DFT results

Within rev-vdW-DF2, Hg substituting for In in CdIn2SnO6 in P-3m1 (12.5% Hg) is found to have a calculated ε(lowest unoccupied) − ε(highest occupied) of 0.000 eV. Mg incorporated on the Si sublattice (Mg_Si) (site 3 of 5) in ordered Sn₀.₃₇₅Si₀.₆₂₅ in #156 (1 in 20) was studied in PBEsol (remark: doubtful: it includes the strain energy of another functional's geometry), where its substitution energy equals 1.07 eV. Within PBEsol, the (112̄0) surface of GaAl₃P₃As in #160 (7.8 Å film) is found to have a calculated bandgap energy of 1.17 eV. The (010) surface of RhIrO₄ in #65 (9.7 Å film) was studied in PW91, where its near-Fermi-level density of states (DOS, window half-width ≈ 0.2 eV) equals 0.719 states/eV per atom. Hf incorporated on the W sublattice (Hf_W) (site 2 of 2) in ordered W₀.₅Mo₀.₅N in #156 (1 in 8) was studied in PBE, where its near-Fermi-level density of states (DOS, window half-width ≈ 0.4 eV) equals 0.435 states/eV per atom. Within LDA, Zn₄Te₂SSe in #38 is found to have a conduction-band effective mass of 0.11 m0. Within PBE, the (100) surface of Al₃P₂As in #31 (3.9 Å film) is found to have a valence band maximum below the vacuum level of 5.91 eV. W₂MoGeSi₅ in #8 was studied in PBEsol, where its near-Fermi-level density of states (DOS, window half-width ≈ 0.2 eV) equals 0.099 states/eV per atom.